Calculated properties

Crystal & Space group & System & Theory & Result \\
\hline
HfCuGa & P-62m & - & r²SCAN+SOC & ΔH$_f$ -0.43 eV per atom \\
Al$_2$AuZn$_3$ & R-3m, rhombohedral & same cell size and shape as Mg$_2$AuZn$_3$ & DFT (PBEsol) & density of states N(E) averaged over approximately E$_F$ ± 0.2 eV 0.381 states/eV per atom \\
NaBaHgBi & F-43m & +1.5% biaxial strain in the (111) plane & PET-OMAD-S (machine-learned potential) & cell volume per atom 32.8 Å³/atom \\
Ca$_6$SO$_2$Cl$_6$ & P-31m, trigonal & - & rVV10 & C$_{13}$ 14.47 GPa; C$_{33}$ 36.32 GPa; C$_{44}$ 8.67 GPa; polycrystalline Poisson's ratio ν (Hill average) 0.295 \\